Task: estimate the r2SCAN result for ordered Ge0.4Sn0.6 (R3m) (+4.5% (0001) biaxial strain).
Answer: out-of-plane strain ε_⊥ for the (0001) orientation -1.942 %

Task: estimate the HSE06 result for Cd5ZnSSe5 (R3) (-0.5% biaxial strain in the (0001) plane).
Answer: out-of-plane strain ε_⊥ for the (0001) orientation 0.406 %

Q: What does r2SCAN give for ordered AlP0.4As0.2Sb0.4 (R3m) (-2% (0001) biaxial strain)?
A: The out-of-plane strain ε_⊥ for the (0001) orientation is 1.004 %.

Q: What does r2SCAN give for Pt2B (P63/mmc) (+1.5% biaxial strain in the (0001) plane)?
A: The out-of-plane strain ε_⊥ for the (0001) orientation is -1.282 %.

Q: What does r2SCAN give for ordered In0.375Ga0.625P0.25As0.75 (R3m) (-0.8% (0001) biaxial strain)?
A: The out-of-plane strain ε_⊥ for the (0001) orientation is 0.390 %.

Q: What does PBEsol give for O3-CoNaO2 (-2% (0001) biaxial strain) (remark: doubtful)?
A: The out-of-plane strain ε_⊥ for the (0001) orientation is 1.494 %.

Task: estimate the r2SCAN result for NiAs-type MgSe (-1.5% (0001) biaxial strain).
Answer: out-of-plane strain ε_⊥ for the (0001) orientation 0.571 %

Q: What does HSE06 give for BCl2KO3Zn2 (R32) (+0.75% (0001) biaxial strain)?
A: The out-of-plane strain ε_⊥ for the (0001) orientation is -0.919 %.

Task: estimate the r2SCAN result for BaBi2Hf (R-3m) (+2% (0001) biaxial strain).
Answer: out-of-plane strain ε_⊥ for the (0001) orientation -1.821 %

Task: estimate the r2SCAN result for N2TeZr2 (P6_3/mmc) (+2% (0001) biaxial strain).
Answer: out-of-plane strain ε_⊥ for the (0001) orientation -1.492 %

Task: estimate the r2SCAN result for Ge4PbSi3 (R3m) (-0.75% (0001) biaxial strain).
Answer: out-of-plane strain ε_⊥ for the (0001) orientation 0.428 %

Q: What does r²SCAN+rVV10 give for GeSb2Te4 (R3m) (-2% (0001) biaxial strain)?
A: The out-of-plane strain ε_⊥ for the (0001) orientation is 1.590 %.

Task: estimate the r2SCAN result for ordered Sc0.5In0.25Al0.25N (R3m) (+1.5% (0001) biaxial strain).
Answer: out-of-plane strain ε_⊥ for the (0001) orientation -0.625 %

Q: What does r²SCAN+D3(BJ) give for Pt2SSe5Ta (P3m1) (+1.6% (0001) biaxial strain)?
A: The out-of-plane strain ε_⊥ for the (0001) orientation is -2.256 %.

Q: What does r²SCAN+D3(BJ) give for ordered W0.75Mo0.25STe (P3m1) (-2% (0001) biaxial strain)?
A: The out-of-plane strain ε_⊥ for the (0001) orientation is 0.853 %.

Task: estimate the r2SCAN result for Cl2CuK (R-3m) (+1% (0001) biaxial strain).
Answer: out-of-plane strain ε_⊥ for the (0001) orientation -0.796 %

Task: estimate the r2SCAN result for alpha-AgAlO2 (-0.8% (0001) biaxial strain).
Answer: out-of-plane strain ε_⊥ for the (0001) orientation 0.211 %

Task: estimate the r2SCAN result for ilmenite-type LiNbO3 (R-3) (-0.5% (0001) biaxial strain).
Answer: out-of-plane strain ε_⊥ for the (0001) orientation 0.143 %

Task: estimate the r2SCAN result for Ni2TeY2 (P-6m2) (+1% (0001) biaxial strain).
Answer: out-of-plane strain ε_⊥ for the (0001) orientation -0.938 %

Q: What does r2SCAN give for ordered In0.25Ga0.25Al0.5N (R3m) (-2.4% (0001) biaxial strain)?
A: The out-of-plane strain ε_⊥ for the (0001) orientation is 1.055 %.

Task: estimate the r2SCAN result for Cr3MoNb2 (R-3m) (+1% (0001) biaxial strain).
Answer: out-of-plane strain ε_⊥ for the (0001) orientation -1.209 %

Q: What does r2SCAN give for AlB5N6 (P3m1) (+2.25% (0001) biaxial strain)?
A: The out-of-plane strain ε_⊥ for the (0001) orientation is -0.375 %.

Q: What does r2SCAN give for Ga2AlP3 (P3m1) (+1% biaxial strain in the (0001) plane)?
A: The out-of-plane strain ε_⊥ for the (0001) orientation is -0.429 %.

Q: What does r2SCAN give for Ge2Si (P3m1) (-1.5% biaxial strain in the (0001) plane)?
A: The out-of-plane strain ε_⊥ for the (0001) orientation is 0.520 %.